Tl2PbMnBr6 in R-3, No. 148 by r²SCAN+U+rVV10 => magnetization M 0.00 μ_B/atom
Li3MnTeO6 in C2, No. 5 by r²SCAN+U => magnetization M 0.00 μ_B/atom
LiAgPu2Se4 in P2/m, No. 10 by DFT-r2SCAN => magnetization M 1.25 μ_B/atom
Cs5RbZnCoO5 in Cm, No. 8 by r²SCAN+U+rVV10 => magnetization M 0.23 μ_B/atom